First-principles data

Within r²SCAN, the C54 TiSi<sub>2</sub> (011) twin boundary with P substituting for Si (3.53 solute atoms per square nanometre, a-axis shortest, c-axis longest) (remark: the solute's site lies off the boundary plane) is found to have a minimum P-Si distance of 2.46 Å, a minimum P-Ti distance of 2.50 Å, a net Bader charge of the P solute atom of -1.18 e and a change in grain boundary normal expansion with respect to the clean boundary of -0.03 Å.

Interstitial P diffusion in nickel monosilicide in No. 62 (at rest P takes a site of Ni and pushes that atom out, at the highest saddle for diffusion in three dimensions, P next to 4 Si and 5 Ni, host Si displaced off the lattice sites) was studied in r²SCAN, where its minimum P-Si distance equals 2.15 Å, its minimum P-Ni distance equals 2.16 Å and its P–vacancy distance (vacancy on the nearest ideal Si site) equals 1.48 Å.

Within r²SCAN, the C11b MoSi<sub>2</sub> (112)[1-10] symmetric tilt GB with P on Mo sites (4.89 solutes per nm² of boundary) is found to have a minimum P-Si distance of 2.45 Å, a minimum P-Mo distance of 2.64 Å, a net Bader charge of the P solute atom of -0.76 e and a change in grain boundary normal expansion with respect to the clean boundary of 0.37 Å.